First-principles data

Calculations on HfGe$_{2}$Si$_{3}$N$_{8}$ [C2] with rSCAN yield a CBM effective mass of 0.45 m_e.
Calculations on CsYOS [Pmm2] with PW91 yield a CBM effective mass of 0.45 m_e.